Calculated properties

## paraelectric LiTaO3, sheared by +4.5% between the [0001] and [1-100] axes
PET-OMAD-S (machine-learned potential) results
strain energy per atom: 7.365 meV per atom
shear stress component: 4.877 GPa